amorphous SiO2 with a methylated surface, used as a model of SiOCH, having 2.8 Si-CH3 and 1.4 OH per square nanometer, reaction OH* + PhSH → SPh* + H2O (PhSH = benzenethiol), 1.45 nm² supercell by rev-vdW-DF2//r²SCAN+rVV10 (remark: r2SCAN+rVV10 missed its lab check on barriers; one patch of a glass that a learned potential made; the slab may have a lower form) -> reaction barrier from the adsorbed state 1.75 eV, transition-state energy relative to the separated reactants 0.97 eV
otherwise hydrogen-terminated Si(001) 2x1 surface with rebonded SB-type steps, reaction Si3H8(g) → SiH(SiH3)2* + H* (dissociative adsorption) at the two atoms of the upper terrace's last dimer (bare Si and bare Si), 4.73 nm² surface cell by r²SCAN+rVV10 (remark: this method missed its lab check on barriers) -> energy barrier measured from the adsorbed state 0.19 eV, transition-state energy relative to the separated reactants -0.26 eV, reverse barrier height E_b,rev 2.26 eV, energetic span δE, max(E_j − E_i) with state j after state i 0.19 eV